First-principles data

## Ta substituting for Al at the Σ5 (310)[001] symmetric tilt grain boundary in θ-CuAl2, segregant areal density 1.1 nm^-2
r²SCAN results
remark: may include another fault beside the boundary
closest Ta-Al approach: 2.73 Å
closest Ta-Cu approach: 2.92 Å
Q_Bader of solute Ta: -0.11 e
Δδ_n (normal expansion, relative to clean GB): -0.02 Å